First-principles data

## HfTaZn4 (space group F-43m, no. 216)
r2SCAN meta-GGA results
CIE 1976 lightness: 76
redness (a*): 0.00
b* value: 6
colour coordinate C* (CIELAB): 6

## MoNiRhPt (space group I-4m2)
r2SCAN meta-GGA results
CIE 1976 lightness: 85
redness (a*): 0.00
b* value: -6
colour coordinate C* (CIELAB): 6

## NbS (space group P-6m2, no. 187)
r2SCAN meta-GGA results
CIE 1976 lightness: 69
redness (a*): -5
b* value: -9
colour coordinate C* (CIELAB): 10

## BiSbTe (space group Pnma, no. 62)
r2SCAN+rVV10 results
CIE 1976 lightness: 79
redness (a*): 1
b* value: -1
colour coordinate C* (CIELAB): 1